{"compound": "clean (-111) face of ZrO2 in the monoclinic phase", "system": "Cl atom (bonded to 2 Zr of the surface) of reacted SiMe2Cl2 (split into C2H6ClSi (on O and Zr) and Cl (on Zr)), surface concentration Γ = 0.75 nm⁻²", "method": "PBEsol ΔSCF on r2SCAN+rVV10 geometries", "remark": "not checked against measurements; other products may be lower", "core-level Cl 2p3/2 binding-energy shift (relative to Cl bonded to Si in gaseous SiMe2Cl2) [eV]": -2.39}
{"compound": "bulk crystalline Ga2O3", "space_group": "C2/m", "system": "etch reaction 1/2 Ga2O3(s) + 3 CH3SH(g) → Ga(SCH3)3(g) + 1.5 H2O(g)", "method": "rev-vdW-DF2//r2SCAN+rVV10", "remark": "only r2SCAN+rVV10 has a lab check's verdict", "ΔE_overall per atom removed [eV]": 0.40}